{"compound": "Sc2PdCu", "space_group": "Fm-3m", "method": "optB86b-vdW", "heat of formation [eV atom⁻¹]": -0.60}
{"compound": "TiCoGe", "space_group": "#189", "method": "PBEsol", "heat of formation [eV atom⁻¹]": -0.67}
{"compound": "C6H4BBrO2", "space_group": "C2/c", "method": "rVV10", "calculated lowest direct band-gap energy E_dir [eV]": 3.538}
{"compound": "Hg3Zn3Se4Te2", "space_group": "P3m1", "system": "-4.5% uniaxial strain along [0001], other dimensions held", "method": "r2SCAN", "E_strain [meV/atom]": 17.56, "uniaxial tensile stress (negative in compression) [GPa]": -4.435}
{"compound": "HfIrNiSi2", "space_group": "#66", "method": "r2SCAN", "average DOS within approximately ±0.2 eV of the Fermi level [states/eV per atom]": 0.381}
{"compound": "Pb2CdBeS4", "space_group": "P3m1", "system": "on the lattice of Pb2CdBeSe4", "method": "HSE06", "calculated band gap E_g [eV]": 1.62}
{"compound": "CuAu-type InGaP2", "method": "GFN1-xTB (tight binding)", "average volume per atom [Å3/atom]": 24.1}
{"compound": "GaLuO3", "space_group": "#160", "method": "PBEsol", "remark": "doubtful: the cell is unstable against strain in DFT", "elastic stiffness c11 [GPa]": 69.04, "elastic stiffness c12 [GPa]": 244.9, "elastic stiffness c13 [GPa]": 81.53, "elastic stiffness c33 [GPa]": 214.7, "elastic stiffness c44 [GPa]": 22.80}
{"compound": "cubic Laves phase LaAl2", "space_group": "#227", "method": "PBEsol", "average volume per atom [Å3/atom]": 21.8}
{"compound": "Al2PAs", "space_group": "#122", "method": "HSE06", "average volume per atom [Å3/atom]": 21.6}
{"compound": "BaBiCuS3", "space_group": "Cmcm", "method": "PBEsol", "average volume per atom [Å3/atom]": 23.2}
{"compound": "Ti4N5", "space_group": "#87", "system": "sheared by +5.4% between the [110] and [001] axes", "method": "PBEsol", "reflectance R at λ = 589 nm [%]": 40.22, "589 nm refractive index": 3.091, "193 nm refractive index": 2.079, "optical constant k at λ = 193 nm": 2.083}
{"compound": "GeSb4Se7", "space_group": "#164", "system": "+1% strain applied along the [1-100] axis", "method": "r²SCAN+rVV10", "E_strain [meV/atom]": 0.607, "uniaxial tensile stress (negative in compression) [GPa]": 0.756}
{"compound": "RbLiIrF6", "space_group": "#149", "method": "PBEsol", "Hill shear modulus [GPa]": 10.11, "Hill-averaged Young's modulus [GPa]": 26.90, "elastic stiffness c11 [GPa]": 39.10, "elastic stiffness c12 [GPa]": 20.80, "elastic stiffness c13 [GPa]": 18.83, "elastic stiffness c33 [GPa]": 42.04}
{"compound": "La2RhPt3Ge4", "space_group": "#115", "method": "r2SCAN", "crystallographic density D_x [g/cm3]": 10.86, "average nearest-neighbour interatomic distance [Å]": 2.672, "lattice parameter along the a axis [Å]": 4.353, "c [Å]": 10.13, "Ge-site bond distance averaged over the first neighbor shell [Å]": 2.523}
{"compound": "Cu2Al3", "space_group": "P-3m1", "system": "+1.6% biaxial strain in the (10-10) plane", "method": "EAM (force field)", "average volume per atom [Å3/atom]": 16.1}